{"compound": "the reaction HCOOH* → HCO* + OH* on Ir(211) precovered with 1.6 acac per nm²", "system": "1.82 nm² cell, acac: acetylacetonate", "method": "harmonic transition-state theory on r2SCAN+rVV10//rev-vdW-DF2", "remark": "the same calculation in rev-vdW-DF2 missed its lab check on clean surfaces' barriers; the layer rearranges into a lower form than its reference; the layer has a lower arrangement that the search missed; counts from the reactant's rearranged layer; the top may be too high, as its layer is in a higher form than the reactant's; the search may have missed a lower arrangement of the layer", "log10 of the forward rate coefficient in s⁻¹ at 200 °C": 5.2, "log10 of the forward rate coefficient in s⁻¹ at 300 °C": 6.3, "log10 of the forward rate coefficient in s⁻¹ at 400 °C": 7.2}
{"compound": "the reaction Rh(EtCp)(CO)2* + H* → Rh(CO)2* + EtCpH* on Rh(111) precovered with 10.2 H per nm²", "system": "1.57 nm² cell, EtCpH: 1-ethylcyclopentadiene", "method": "harmonic transition-state theory on optB88-vdW//rev-vdW-DF2", "remark": "the same calculation in rev-vdW-DF2 missed its lab check on clean surfaces' barriers; the barrier may be too high, as the path starts above the reactants' lowest state; may be too fast, as any rise to the separated fragments isn't counted", "log10 of the forward rate coefficient in s⁻¹ per surface site at 200 °C, for unit coverages of the reactants": -5.6, "log10 of the forward rate coefficient in s⁻¹ per surface site at 300 °C, for unit coverages of the reactants": -2.3, "log10 of the forward rate coefficient in s⁻¹ per surface site at 400 °C, for unit coverages of the reactants": 0.1}